Simulation summary

We ran r2SCAN on HSE06 geometries on Ca incorporated on the Al sublattice paired with Ca incorporated on the Al sublattice (Ca_Al–Ca_Al) in 2H-AlN (charge 0, spin 1, about C1 symmetry, nucleus: N with 2 Al at 1.84 to 1.85 Å and 2 Ca at 2.21 to 2.27 Å, with the most spin) (remark: in a test radical the isotropic part was over 25% off the all-electron value) and found that its a_iso(¹⁴N) is 19.5 MHz and its nitrogen-14 anisotropic hyperfine parameter (A∥ − a)/2 is 17.3 MHz. When Os incorporated on the Ga sublattice (Os_Ga) in wurtzite GaN [P6_3mc] (charge +2, spin 1/2, about Cs symmetry, nucleus: N with 1 Os at 1.96 Å and 3 Ga at 2.01 to 2.03 Å, 1.96 Å from the atom with the most spin) is calculated with r2SCAN on HSE06 geometries (remark: in a test radical the isotropic part was over 25% off the all-electron value), the a_iso(¹⁴N) is 3.31 MHz and the nitrogen-14 anisotropic hyperfine parameter (A∥ − a)/2 is 3.55 MHz.